Simulation summary

trigonal Ga₃PAs₂ (P3m1, #156), Te on the P site (Te_P) (site 2 of 2), doped with 16.7% tellurium by HSE06 → theoretical maximum gap around the Fermi energy 1.312 eV, theoretical electronic gap between occupied and empty levels 0.000 eV
triclinic VP₂O₇ (P1, #1), Cl on the O site (Cl_O) (site 2 of 4), site fraction 1/28 by DSH → theoretical maximum gap around the Fermi energy 5.824 eV, theoretical electronic gap between occupied and empty levels 5.824 eV, net spin magnetisation per cell 5 Bohr magnetons, largest atomic spin magnetic moment 1.568 Bohr magnetons
monoclinic potassium manganese chloride (P2₁/m, #11), neutral interstitial F atom (Fᵢ), simulation box of 30 atoms by LDA+U (remark: not the ground state) → theoretical maximum gap around the Fermi energy 2.439 eV, theoretical electronic gap between occupied and empty levels 0.126 eV
rhombohedral Sb₂Se₂Te (R3m, #160), Be on the Sb site (Be_Sb) (next to 3 Se and 3 Te), doped with 7.14% beryllium by r2SCAN+rVV10 → theoretical maximum gap around the Fermi energy 0.444 eV, theoretical electronic gap between occupied and empty levels 0.000 eV
trigonal ordered Cd₀.₅Hg₀.₅Te (P3m1, #156), Li on the Hg site (Li_Hg) (site 2 of 2), site fraction 1/8 by WC → theoretical maximum gap around the Fermi energy 0.379 eV, theoretical electronic gap between occupied and empty levels 0.000 eV
orthorhombic KGaSb₄ (Pnma, #62), neutral K-site vacancy (V_K), simulation box of 48 atoms by HSE06 → theoretical maximum gap around the Fermi energy 0.591 eV, theoretical electronic gap between occupied and empty levels 0.000 eV
orthorhombic Sc₃In₂AlN₆ (Pmm2, #25) by WC → theoretical maximum gap around the Fermi energy 1.215 eV, theoretical electronic gap between occupied and empty levels 1.215 eV
triclinic CuFeCl₃Br (P1, #1), neutral Cl-site vacancy (V_Cl) (site 3 of 3), simulation box of 24 atoms by HSEsol (remark: doubtful) → theoretical maximum gap around the Fermi energy 1.293 eV